DFT results

r2SCAN meta-GGA run on SrAu₂In₅ (Immm, orthorhombic) finished: C_abs/V of a small sphere in water (400–700 nm) = 11 μm²/μm³, C_abs/V of a small sphere in water (700–1350 nm) = 3.1 μm²/μm³
r2SCAN meta-GGA run on MgV6Ge6 (P6/mmm) finished: C_abs/V of a small sphere in water (400–700 nm) = 13 μm²/μm³, C_abs/V of a small sphere in water (700–1350 nm) = 5.7 μm²/μm³